| Compound | Symmetry | System | Functional | Remark | Result |
|---|---|---|---|---|---|
| ordered Hf$_{0.5}$Zr$_{0.5}$O$_2$ | Pc | V$_{O}$–Y$_{Zr}$ complex, on the O sublattice with 1 Hf and 2 Zr neighbours, average bond length 2.11 Å, total magnetization 1 μB for q = -2 and 0 μB for q = -3 | HISS | one charge is never the lowest (negative U); the pair isn't bound at some charges; such values missed their lab check | E(q = -2, R$_{eq}$ of q = -3) − E(q = -2, R$_{eq}$ of q = -2) 1.00 eV; Huang–Rhys factor S for relaxation in charge state -2 from the geometry of charge state -3 40; ħω_eff, charge state q = -2, along the -2/-3 configuration coordinate 20 meV; E(q = -3, R$_{eq}$ of q = -2) − E(q = -3, R$_{eq}$ of q = -3) 0.86 eV; Huang–Rhys factor S for relaxation in charge state -3 from the geometry of charge state -2 31; ħω_eff, charge state q = -3, along the -2/-3 configuration coordinate 21 meV |
| gaseous SF4Br | - | name: bromotetrafluorosulfur | B2GP-PLYP-D3(BJ)//ωB97X-D3(BJ) | not checked against measurements; a species has a lower, rearranged form; the neutral has a lower form; this method's vertical and adiabatic electronic energies are in an impossible order, so at least one is poor | electron affinity (adiabatic) 4.85 eV |